Calculated properties

crystal, case, functional, remark, result
amorphous Al₂O₃ film surface with an areal OH density of 7.2/nm², "reaction O-[C3H9Si]* + AlMe2(OiPr) → O-AlMe(OiPr)* + [C3H9Si]Me (AlMe2(OiPr) = isopropoxodimethylaluminium) at a full inhibitor layer of (dimethylamino)trimethylsilane (bound by SiMe3(NMe2) + H* → SiC3H9* + C2H7N; 2.7 per nm²), less one molecule per cell,, A = 1.11 nm² per cell", ωB97M-V//r2SCAN+rVV10, not checked against measurements; one patch of a glass that a learned potential made; the slab has a lower form, "ΔE_r for forming the adsorbed products from the non-interacting reactants -1.17 eV; overall reaction energy, separated reactants to separated products -0.57 eV"
bare copper(111), "reaction aniline → C6H6N* + H* (by C-H scission), A = 0.88 nm² per cell", RPBE//r2SCAN+rVV10, not checked against measurements, ΔE_r for forming the adsorbed products from the non-interacting reactants 1.31 eV
hydroxylated m-ZrO₂(1̄11) surface (4.5 bridging OH/nm²), "reaction Hf(MeCp)2Me(OMe) → Hf(MeCp)2(OMe)* + Me* (Hf(MeCp)2Me(OMe) = methoxo(methyl)bis(methylcyclopentadienyl)hafnium), A = 1.33 nm² per cell", HSE06-D3(BJ)//r2SCAN+rVV10, not checked against measurements, ΔE_r for forming the adsorbed products from the non-interacting reactants -1.77 eV
the reaction CH3CNC* → CH2CNC* + H* on Ru(0001), -, rev-vdW-DF2, not checked against measurements, reaction energy at infinite separation of the adsorbed species -0.24 eV
decomposition of chemisorbed or physisorbed AlHI₂ to surface-bound AlHI and I on Al/Ni-terminated NiAl(110), -, RPBE//rev-vdW-DF2, this method puts whole depositions too far uphill, reaction energy at infinite separation of the adsorbed species -0.07 eV
decomposition of chemisorbed or physisorbed CH₂NH₂ to surface-bound CH₂NH and H on N/Ti-terminated TiN(100), -, optB88-vdW//rev-vdW-DF2, not checked against measurements, reaction energy at infinite separation of the adsorbed species 0.69 eV
decomposition Al(CH₃)₂ClF* → Al(CH₃)₂F* + Cl* over Al-terminated γ-TiAl(110), -, RPBE//rev-vdW-DF2, this method puts whole depositions too far uphill, reaction energy at infinite separation of the adsorbed species 0.41 eV
the reaction CHCCHCO* → CHCCH* + CO* on Rh(111), -, r2SCAN+rVV10//rev-vdW-DF2, not checked against measurements; the slab's lower magnetic state isn't used, reaction energy at infinite separation of the adsorbed species -0.78 eV
hydroxylated wurtzite ZnO(0001) surface with a bridging OH density of 5.6 nm⁻², "reaction O-H* + O-ZnEt* → (O)2Zn* + C2H6 (later ligand exchange; following O-H* + ZnEt2 → O-ZnEt* + C2H6; the grafted Zn is bonded to one O and one OH of the surface), A = 1.08 nm² per surface cell", rev-vdW-DF2//r2SCAN+rVV10, not checked against measurements; may be largely strain; the polar slab has an unscreened field, "reaction energy to the separated products 0.84 eV; reaction energy ΔE before by-product desorption, products adsorbed 0.67 eV; desorption energy E_des (gaseous product) 0.17 eV"
otherwise H-covered Si(001)-2×1, "reaction GeH3* + H* → GeH2* + H2(g) (elimination from an adsorbed fragment; the group's H leaves with the other site's H) at the two atoms of one dimer (Ge-GeH3 and Ge-H), 2.36 nm² cell", rev-vdW-DF2//r2SCAN+rVV10, not checked against measurements, reaction energy to separated products at the most favourable site found 0.98 eV
Si(CH₃)₃(OC(CH₃)(CHC(CH₃)(O)))* → Si(CH₃)₂(OC(CH₃)(CHC(CH₃)(O)))* + CH₃* on the Mo(110) surface, -, optB88-vdW//rev-vdW-DF2, not checked against measurements, reaction energy at infinite separation of the adsorbed species -0.54 eV
amorphous Nb₂O₅ network, "reaction Nb-O + H2O → Nb-OH + H-O of one molecule with one Nb-O bond, attack at the Nb of one NbO6 unit, 2 Å bond taken as typical, leaving O shared by 2 Nb with a bridging angle of 163°", r2SCAN on r2SCAN+rVV10 geometries, the same calculation in r2SCAN+rVV10 missed its lab check on reaction energies; a learned potential made the glass; other bonds change too; the search is unsure in glasses with a metal; the attacked bond doesn't fully break, "reaction energy ΔE referenced to the isolated molecule and the bare glass, negative if favorable 0.42 eV"
CH₃CCCCH₂* dissociation to CH₂CCCCH₂* + H* over the Ru/Si-terminated CsCl-type RuSi(110) slab, -, rev-vdW-DF2, not checked against measurements, reaction energy at infinite separation of the adsorbed species 0.32 eV
amorphous InGaZnO₄ film surface with an areal OH density of 6.9/nm², "reaction [C6H6N]* + HfCl4 → Cl* + [C6H6N]HfCl3 at a full inhibitor layer of aniline (bound by aniline + OH* → C6H6N* + H2O; 4.3 per nm²), less one molecule per cell,, A = 1.16 nm² per cell", rev-vdW-DF2//r2SCAN+rVV10, not checked against measurements; one patch of a glass that a learned potential made; the separated products may be too high; the slab has a lower form, "overall reaction energy, separated reactants to separated products 0.47 eV"
bare Pt(111), "reaction Ru(tmm)(CO)3 → Ru(tmm)(CO)2* + CO* (Ru(tmm)(CO)3 = tricarbonyl(trimethylenemethane)ruthenium) at a full inhibitor layer of butanethiol (bound by BuSH → C4H9S* + ½ H2; 5.4 per nm²), less one molecule per cell,, 1.67 nm² cell", rev-vdW-DF2//r2SCAN+rVV10, not checked against measurements, ΔE_r for forming the adsorbed products from the non-interacting reactants 0.04 eV
amorphous HfO₂ film surface with an areal OH density of 6.7/nm², "reaction O-H* + HfCp(NMe2)3 → O-Hf(C5H5)(NMe2)2* + HNMe2 (HfCp(NMe2)3 = (cyclopentadienyl)tris(dimethylamido)hafnium) at a full inhibitor layer of HCOOH (bound by HCOOH + OH* → CHO2* + H2O; 6.7 per nm²), less one molecule per cell,, A = 1.19 nm² per cell", HSE06-D3(BJ)//r2SCAN+rVV10, "not checked against measurements; a surface atom is drawn up, over an unknown barrier; one patch of a glass that a learned potential made; other bonds change too", "ΔE_r for forming the adsorbed products from the non-interacting reactants -1.01 eV; overall reaction energy, separated reactants to separated products -0.57 eV"